Calculated properties

CaAg2Al2 (P4/nmm) | r2SCAN | nearest neighbours (Ag–Al): 2.55 Å | nearest neighbours (Ca–Ag): 3.30 Å